DFT results

Compound	System	Method	Remark	Infrared band strength per cell, summed over the two in-plane axes [km/mol]
amorphous SiO2 surface model (OH coverage = 4.1 nm⁻²)	band of the antisymmetric Si-O stretch of O bonded to two Si (one mode per cell) at the reacting site before the step O-H* + O-SiMe2(NMe2)* → (O)2SiMe2* + HNMe2 (earlier: SiMe2(NMe2)2 binds at O-H and loses NMe2 as HNMe2), 1.5 nm² cell	DFT (PBEsol)	not checked against measurements; one small patch, and a learned potential made the glass; rough, from few k-points	260